DFT results

* Ni2InSn2 (space group Pmmn): DFT-HSE06 (remark: doubtful: it includes the strain energy of another functional's geometry) energy of formation -0.2 eV/atom
* Ti3Se2 (space group I4/mmm): DFT (LDA) (remark: doubtful: it includes the strain energy of another functional's geometry) energy of formation -1.0 eV/atom
* tetragonal CaRh2GaSi (space group No. 107): SevenNet-l3i5 (machine-learned potential) energy of formation -0.9 eV/atom
* rhombohedral InSb2Se (space group No. 160): DFT (LDA) (remark: doubtful: it includes the strain energy of another functional's geometry) energy of formation -0.2 eV/atom